Computed values

When a chlorine-for-oxygen substitution (site 3 of 3) in tantala (Ta2O5) (space group Cmmm, No. 65) (1-in-20 replacement) is calculated with r²SCAN, the a-axis lattice constant is 3.859 angstrom, the lattice parameter b is 13.42 angstrom, the c-axis lattice parameter is 3.833 angstrom, the mean dopant–neighbour distance over the 2 closest atoms is 2.472 angstrom and the volume change per atom is 2.880 %.

We ran PBE on the (100) surface of PrSbTe (space group P4/nmm) (4.4 Å film) and found that its surface formation energy is 0.45 J/m2.

When magnesium germanium phosphide (MgGeP2) (space group Pna21, No. 33) is calculated with HSE06, the calculated electronic band gap is 2.17 eV. When MgGeP2 (sphalerite, F-43m) is measured, the band gap is 2.0 eV.

We ran PBE on In2Ga3AlP6 (space group Cm) and found that its a-axis lattice constant is 13.28 angstrom, its lattice parameter b is 3.998 angstrom, its c-axis lattice parameter is 11.31 angstrom and its lattice parameter β (conventional cell) is 115.3 °.

We ran PBE on ordered VAs0.5P0.5 (space group Amm2, No. 38) (remark: doubtful: it includes the strain energy of another functional's geometry) and found that its excess enthalpy over a mechanical mixture of P63/mmc VP and P63/mmc VAs is 8.067 meV atom⁻¹.

When K3NaTa2Nb2O12 (space group P-4m2, No. 115) is calculated with PBE, the largest normal-mode wavenumber at the simulation cell's Brillouin-zone center is 885.3 cm-1.

We ran PET-OMat-S (machine-learned potential) on a neutral missing titanium atom in TiAlC2 (space group R-3m, No. 166) (28-atom cell, μ_i = μ_i(pure element)) and found that its formation enthalpy is 7.59 eV.

When NbWMo2S8 (space group Pmm2, No. 25) is calculated with rev-vdW-DF2, the D(E) averaged from about 0.4 eV below to about 0.4 eV above E_F is 0.230 states/eV per atom.

We ran SevenNet-0 (machine-learned potential) on Si substituting for N (next to 1 Al, 1 In and 4 Sc) in AlSc2InN4 (space group I4/mmm) (1 in 16) and found that its substitution energy E_sub is 6.13 eV.

When CsRbGeF6 (space group F-43m, No. 216) is calculated with LDA (remark: doubtful: it includes the strain energy of another functional's geometry), the heat of formation is -2.92 eV per atom.

We ran PBEsol on a sulfur-for-carbon substitution in niobium subcarbide (Nb2C) (space group P-3m1, No. 164) (dopant: S, 25%) and found that its D(E) averaged from about 0.4 eV below to about 0.4 eV above E_F is 0.529 states/eV per atom.

When a MoAl5(10-10) slab (space group P6322, No. 182) (thickness t = 12.8 Å) is calculated with r²SCAN, the work function φ is 4.09 eV.

When the (11-20) surface of PbCdSSe (space group R3m) (8.3 Å film) is calculated with HSE06, the E_vac − E_VBM is 5.70 eV.

We ran HSE06 on hafnium disulphide (HfS2) (space group P63mc, No. 186) and found that its calculated direct band gap is 2.747 eV.

We ran PET-OMat-S (machine-learned potential) on a CsLaSi4(110) slab (space group C2221, No. 20) (thickness t = 6.7 Å) and found that its surface formation energy is 0.05 J/m2.

We ran PBE on an ordered Si1.5Ge0.5C(100) slab (space group Imm2, No. 44) (thickness t = 9.4 Å) and found that its electron affinity (EA) is 4.70 eV.